DFT results

* In<sub>3</sub>Pt<sub>2</sub>Y<sub>2</sub> [C2/m, no. 12], (001)-oriented surface, 20.3 Å thick film: r²SCAN surface energy 1.07 J m-2
* Al<sub>3</sub>Ge<sub>2</sub>Mg<sub>3</sub>Pt [P-62m, no. 189], (10-10)-oriented surface, 11.7 Å thick film: GGA-PBEsol D(E) averaged from about 0.2 eV below to about 0.2 eV above E<sub>F</sub> 0.227 states/eV per atom
* ordered Hg<sub>0.375</sub>Zn<sub>0.625</sub>S [Pm, no. 6]: OFR2 calculated largest energy gap near the Fermi level 0.810 eV, calculated occupied-unoccupied gap 0.810 eV
* Hf<sub>2</sub>MoS<sub>5</sub>Se<sub>5</sub>Ti<sub>2</sub> [Cm, no. 8]: HSE (remark: doubtful: it includes the strain energy of another functional's geometry) formation enthalpy -1.28 eV atom⁻¹
* FeSi2 [Cmce], Na substituting for Si (site 1 of 2), 1 in 16: EV93 (remark: doubtful) total spin magnetic moment of the cell 0.915 μB, largest on-site spin moment 0.305 μB
* Ni<sub>5</sub>Rh<sub>4</sub> [I4/mmm, no. 139], (100)-oriented surface, 11.6 Å thick film: r²SCAN surface energy 2.49 J m-2
* O<sub>4</sub>Sr<sub>5</sub> [I4/m, no. 87], Ca replacing Sr (5-fold site), 1 of 20 replaced: r2SCAN-L (remark: doubtful: it includes the strain energy of another functional's geometry) ΔE<sub>sub</sub> -0.22 eV
* La<sub>2</sub>Ni<sub>2</sub>Zn [C2/m, no. 12]: PBEsol+DMFT maximum PM-phase persistent d-shell moment 0.048 μB, max. instantaneous d moment 1.000 μB, mass enhancement m*/m 1.136
* Pd5Sn [Cmmm], (010) surface, 11.4 Å film: DFT-LDA (remark: doubtful: it includes the strain energy of another functional's geometry) surface energy 2.03 J m-2
* Ir<sub>3</sub>Zn [I4/mmm, no. 139], (100)-oriented surface, 5.7 Å thick film: r²SCAN E<sub>vac</sub> − E<sub>F</sub> 5.34 eV
* beta-Ga<sub>2</sub>O<sub>3</sub> [C2/m, no. 12], Ni replacing Ga (6-fold site), 12.5% Ni doping: GGA-PBEsol total spin magnetic moment of the cell 1 μB, largest on-site spin moment 0.738 μB
* Mo3S2Se4 [Cm]: rVV10 formation enthalpy -0.72 eV atom⁻¹